DFT results

[HISS] Mg3Y3RhPd2 in P31m, neutral Mg interstitial, 27-atom cell: density of states within about 0.4 eV of the Fermi energy = 0.515 states/eV per atom
[HSE06 hybrid DFT] Np2Pd2In in P4/mbm (remark: not the ground state): maximum atom-resolved spin moment = 3.642 Bohr magnetons